{"compound": "Al8P3As5", "space_group": "R3m", "system": "-1% biaxial strain in the (0001) plane", "method": "DFT-PBEsol", "strain along the (0001) plane normal [%]": 0.556}
{"compound": "ZnCdTe2", "space_group": "P-4m2", "method": "DFT-PBE", "lowest ω_opt(Γ) (< 0 if imaginary) [1/cm]": 46.13}